[DFT-r2SCAN] Sr2RuNbO6 (#14), wavelength: 633, thickness: 10: difference in reflectivity between polarization directions at a wavelength of 633 nm = 1 points, mean absorption cross section per unit volume of a small sphere in water at wavelengths from 400 to 700 nm = 11.3 μm² per μm³, mean absorption cross section per unit volume of a small sphere in water at wavelengths from 700 to 1350 nm = 0.78 μm² per μm³, imaginary part of the interband dielectric function averaged over 800–2500 nm = 0.2
[DFT-r2SCAN] Sc5GeTe5 (#12): difference in reflectivity between polarization directions at a wavelength of 633 nm = 4 points, imaginary part of the interband dielectric function averaged over 800–2500 nm = 4.9, mean absorption cross section per unit volume of a small sphere in water at wavelengths from 700 to 1350 nm = 3.9 μm² per μm³, mean absorption cross section per unit volume of a small sphere in water at wavelengths from 400 to 700 nm = 12.5 μm² per μm³
[DFT-r2SCAN] Sr2FeO4 (I4/mmm): difference in reflectivity between polarization directions at a wavelength of 633 nm = 16 points, imaginary part of the interband dielectric function averaged over 800–2500 nm = 1.8, mean absorption cross section per unit volume of a small sphere in water at wavelengths from 700 to 1350 nm = 18.1 μm² per μm³, mean absorption cross section per unit volume of a small sphere in water at wavelengths from 400 to 700 nm = 14.2 μm² per μm³
[DFT-r2SCAN] K2SnBi (#57), wavelength: 633, thickness: 10: difference in reflectivity between polarization directions at a wavelength of 633 nm = 15 points
[DFT-r2SCAN] Cu7Zn9 (Pm-3m), wavelength: 633, thickness: 10: difference in reflectivity between polarization directions at a wavelength of 633 nm = 0 points, color coordinate difference a* − b* = -14.8
[r2SCAN+rVV10] CuIn2Se4 (I-4): difference in reflectivity between polarization directions at a wavelength of 633 nm = 1 points, imaginary part of the interband dielectric function averaged over 800–2500 nm = 5.1, mean absorption cross section per unit volume of a small sphere in water at wavelengths from 700 to 1350 nm = 14.09 μm² per μm³, mean absorption cross section per unit volume of a small sphere in water at wavelengths from 400 to 700 nm = 5.2 μm² per μm³
[DFT-r2SCAN] Mg5Ta3N8 (#166): difference in reflectivity between polarization directions at a wavelength of 633 nm = 1 points
[DFT-r2SCAN] VO2(M1) (P21/c): difference in reflectivity between polarization directions at a wavelength of 633 nm = 5 points, imaginary part of the interband dielectric function averaged over 800–2500 nm = 14.9, mean absorption cross section per unit volume of a small sphere in water at wavelengths from 700 to 1350 nm = 21.4 μm² per μm³, mean absorption cross section per unit volume of a small sphere in water at wavelengths from 400 to 700 nm = 6.3 μm² per μm³
[DFT-r2SCAN] anti-ThCr2Si2-type La2BiO2: difference in reflectivity between polarization directions at a wavelength of 633 nm = 24 points, imaginary part of the interband dielectric function averaged over 800–2500 nm = 0.3, mean absorption cross section per unit volume of a small sphere in water at wavelengths from 700 to 1350 nm = 28.07 μm² per μm³, mean absorption cross section per unit volume of a small sphere in water at wavelengths from 400 to 700 nm = 6.2 μm² per μm³